DFT results

crystal	space group	method	remark	result	expt.
Ga2CrO5	C2/m	r2SCAN+U	the magnetic order is undecided	maximum on-site magnetic moment 1.96 Bohr magnetons; μ_0M 0.29 T; absolute spin polarisation at the Fermi level 100 %; ferromagnetic stabilization energy relative to the lowest competing magnetic order 0.0 meV per magnetic atom	-
monoclinic Mn3Al2SiO10(OH)2	Pm, no. 6	r2SCAN+rVV10	-	maximum on-site magnetic moment 2.42 Bohr magnetons; μ_0M 0.00 T; ferromagnetic stabilization energy relative to the lowest competing magnetic order -16 meV per magnetic atom	-
orthorhombic nickel scandium oxide NiSc2O4	Cmc21, no. 36	r2SCAN+U	the magnetic order is undecided	maximum on-site magnetic moment 1.69 Bohr magnetons; μ_0M 0.32 T; ferromagnetic stabilization energy relative to the lowest competing magnetic order 0.0 meV per magnetic atom	-
ZrV3O9	Cc	r2SCAN+U	the magnetic order is undecided	maximum on-site magnetic moment 0.58 Bohr magnetons; μ_0M 0.05 T; ferromagnetic stabilization energy relative to the lowest competing magnetic order 0.0 meV per magnetic atom	-
Hf3Ti4Fe16Cu	P-43m	r²SCAN	-	maximum on-site magnetic moment 2.53 Bohr magnetons; μ_0M 0.99 T; absolute spin polarisation at the Fermi level 11 %	-
Mn5Ir3	Cmmm	r²SCAN	the magnetic order is undecided	maximum on-site magnetic moment 3.70 Bohr magnetons; μ_0M 0.37 T; absolute spin polarisation at the Fermi level 24 %; ferromagnetic stabilization energy relative to the lowest competing magnetic order -216 meV per magnetic atom	-
monoclinic cobalt indium phosphide Co3In2P4	P21/m, no. 11	r2SCAN+rVV10	the magnetic order is undecided	maximum on-site magnetic moment 0.59 Bohr magnetons; μ_0M 0.10 T; absolute spin polarisation at the Fermi level 16 %; ferromagnetic stabilization energy relative to the lowest competing magnetic order 0.0 meV per magnetic atom	-
tetragonal aluminum vanadium oxide AlV2O4	I41md, no. 109	r2SCAN+U	-	maximum on-site magnetic moment 1.82 Bohr magnetons; μ_0M 0.00 T; ferromagnetic stabilization energy relative to the lowest competing magnetic order -193 meV per magnetic atom	-
monoclinic manganese indium gallium arsenide Mn3InGaAs4	Pm, no. 6	r2SCAN+rVV10	the magnetic order is undecided	maximum on-site magnetic moment 3.96 Bohr magnetons; μ_0M 0.68 T; absolute spin polarisation at the Fermi level 10 %; ferromagnetic stabilization energy relative to the lowest competing magnetic order 0.0 meV per magnetic atom	-
monoclinic chromium vanadium oxide CrVO4	Cc, no. 9	r2SCAN+U	-	maximum on-site magnetic moment 2.34 Bohr magnetons; μ_0M 0.58 T; ferromagnetic stabilization energy relative to the lowest competing magnetic order 7 meV per magnetic atom	CrVO4 (CrVO4 type, Cmcm): ordered moment = 2.1 μB (for Cr, neutron diffraction)
monoclinic CrZr2AsSe4	C2/m, no. 12	r2SCAN+rVV10	the magnetic order is undecided	maximum on-site magnetic moment 2.87 Bohr magnetons; μ_0M 0.00 T; absolute spin polarisation at the Fermi level 0.00 %; ferromagnetic stabilization energy relative to the lowest competing magnetic order -3 meV per magnetic atom	-
rhombohedral hafnium titanium chromium arsenide HfTiCr3As5	R3m, no. 160	r²SCAN	-	maximum on-site magnetic moment 2.96 Bohr magnetons; μ_0M 0.00 T; absolute spin polarisation at the Fermi level 0.00 %; ferromagnetic stabilization energy relative to the lowest competing magnetic order -18 meV per magnetic atom	-
orthorhombic lanthanum ytterbium telluride La2Yb2Te5	Pnma, no. 62	r2SCAN+rVV10	the magnetic order is undecided	maximum on-site magnetic moment 0.12 Bohr magnetons; μ_0M 0.01 T; absolute spin polarisation at the Fermi level 76 %	-
tetragonal TiAg5Hg intermetallic	P4/mmm, no. 123	r²SCAN	-	maximum on-site magnetic moment 1.32 Bohr magnetons; μ_0M 0.00 T; absolute spin polarisation at the Fermi level 0.00 %; ferromagnetic stabilization energy relative to the lowest competing magnetic order -23 meV per magnetic atom	-
cubic vanadium nickel germanide V3Ni2Ge	Fd-3m, no. 227	r²SCAN	-	maximum on-site magnetic moment 1.27 Bohr magnetons; μ_0M 0.78 T; absolute spin polarisation at the Fermi level 5 %; ferromagnetic stabilization energy relative to the lowest competing magnetic order 20 meV per magnetic atom	-
trigonal nickel gallium zirconium nitride NiGa2ZrN4	P3m1, no. 156	r²SCAN	the magnetic order is undecided	maximum on-site magnetic moment 1.48 Bohr magnetons; μ_0M 0.00 T; absolute spin polarisation at the Fermi level 99 %; ferromagnetic stabilization energy relative to the lowest competing magnetic order -27 meV per magnetic atom	-
tetragonal Mn2Ir intermetallic	I4/mmm, no. 139	r²SCAN	-	maximum on-site magnetic moment 3.71 Bohr magnetons; μ_0M 0.00 T; absolute spin polarisation at the Fermi level 0.00 %; ferromagnetic stabilization energy relative to the lowest competing magnetic order -419.5 meV per magnetic atom	-
monoclinic SrCaFeRuO6	P21, no. 4	r²SCAN	-	maximum on-site magnetic moment 3.55 Bohr magnetons; μ_0M 0.00 T; absolute spin polarisation at the Fermi level 0.00 %; ferromagnetic stabilization energy relative to the lowest competing magnetic order -24.8 meV per magnetic atom	-
tetragonal WFe3Co8Ga4 intermetallic	P4/mmm, no. 123	r²SCAN	the magnetic order is undecided	maximum on-site magnetic moment 3.18 Bohr magnetons; μ_0M 1.15 T; absolute spin polarisation at the Fermi level 37 %; ferromagnetic stabilization energy relative to the lowest competing magnetic order 1 meV per magnetic atom	-
monoclinic VSb3S6	C2/m, no. 12	r2SCAN+rVV10	the magnetic order is undecided	maximum on-site magnetic moment 1.72 Bohr magnetons; μ_0M 0.10 T; ferromagnetic stabilization energy relative to the lowest competing magnetic order 0.0 meV per magnetic atom	-
FeGeS2	P-4	r2SCAN+rVV10	the magnetic order is undecided	maximum on-site magnetic moment 3.12 Bohr magnetons; μ_0M 0.00 T; absolute spin polarisation at the Fermi level 0.00 %; ferromagnetic stabilization energy relative to the lowest competing magnetic order -179 meV per magnetic atom	-
orthorhombic cobalt tin oxide CoSn2O6	Pbcn, no. 60	r2SCAN+U+rVV10	-	maximum on-site magnetic moment 0.91 Bohr magnetons; μ_0M 0.00 T; ferromagnetic stabilization energy relative to the lowest competing magnetic order -8 meV per magnetic atom	-
monoclinic copper gallium oxide CuGa3O6	Pc, no. 7	r²SCAN	-	maximum on-site magnetic moment 0.92 Bohr magnetons; μ_0M 0.00 T; ferromagnetic stabilization energy relative to the lowest competing magnetic order -100 meV per magnetic atom	-
rhombohedral potassium iron oxide KFe3O5	R3, no. 146	r2SCAN+U	-	maximum on-site magnetic moment 3.70 Bohr magnetons; μ_0M 0.00 T; ferromagnetic stabilization energy relative to the lowest competing magnetic order -262.4 meV per magnetic atom	-
orthorhombic silver nickel fluoride Ag2NiF4	Pbam, no. 55	HSE06	the magnetic order is undecided	maximum on-site magnetic moment 1.75 Bohr magnetons; μ_0M 0.00 T; ferromagnetic stabilization energy relative to the lowest competing magnetic order 0.0 meV per magnetic atom	-
tetragonal indium molybdenum nitride InMo3N5	P4/mmm, no. 123	r²SCAN	-	maximum on-site magnetic moment 0.61 Bohr magnetons; μ_0M 0.00 T; absolute spin polarisation at the Fermi level 0.00 %; ferromagnetic stabilization energy relative to the lowest competing magnetic order -34 meV per magnetic atom	-
orthorhombic Fe2Pd3 intermetallic	Cmcm, no. 63	r²SCAN	-	maximum on-site magnetic moment 3.42 Bohr magnetons; μ_0M 1.24 T; absolute spin polarisation at the Fermi level 49 %; ferromagnetic stabilization energy relative to the lowest competing magnetic order 42 meV per magnetic atom	-
Sr3TaO5	P4/mbm	r²SCAN	the magnetic order is undecided	maximum on-site magnetic moment 0.28 Bohr magnetons; μ_0M 0.00 T; absolute spin polarisation at the Fermi level 0.00 %; ferromagnetic stabilization energy relative to the lowest competing magnetic order -1 meV per magnetic atom	-
Fe2SBr2	P-1	r2SCAN+rVV10	-	maximum on-site magnetic moment 3.55 Bohr magnetons; μ_0M 0.00 T	-
Sr4CoFeN4	P21/m	r²SCAN	the magnetic order is undecided	maximum on-site magnetic moment 1.71 Bohr magnetons; μ_0M 0.04 T; absolute spin polarisation at the Fermi level 48 %	-
monoclinic ZrMn2FeRh4Ga2	C2/m, no. 12	r²SCAN	-	maximum on-site magnetic moment 3.81 Bohr magnetons; μ_0M 0.00 T; absolute spin polarisation at the Fermi level 0.00 %; ferromagnetic stabilization energy relative to the lowest competing magnetic order -30 meV per magnetic atom	-
monoclinic silver copper palladium oxide AgCuPdO2	C2/m, no. 12	r²SCAN	-	maximum on-site magnetic moment 0.59 Bohr magnetons; μ_0M 0.00 T; absolute spin polarisation at the Fermi level 0.00 %; ferromagnetic stabilization energy relative to the lowest competing magnetic order -31 meV per magnetic atom	-